Computed values

Ru2Al3 in I4/mmm, P trapped at a vacancy of Al, the lowest of the inequivalent Al sites, P next to 5 Ru and 5 Al by PBEsol on rescaled r²SCAN geometries (remark: not checked against measurements) → E$_b$ of interstitial P to the vacancy (no ZPE, E$_b$ > 0 for attraction) 5.89 eV, P–vacancy binding energy (relative to interstitial P, positive for attraction, with r2SCAN ZPE correction) 5.91 eV
cobalt monoaluminide (CoAl) in Pm-3m, one P atom captured by the Al monovacancy, P adjacent to 8 Co and 6 Al by r²SCAN+rVV10 on rescaled r²SCAN geometries (remark: not checked against measurements; run without spin, though r2SCAN would give the crystal moments; the small cell strains the interstitial, raising its energy) → E$_b$ of interstitial P to the vacancy (no ZPE, E$_b$ > 0 for attraction) 8.65 eV, P–vacancy binding energy (relative to interstitial P, positive for attraction, with r2SCAN ZPE correction) 8.69 eV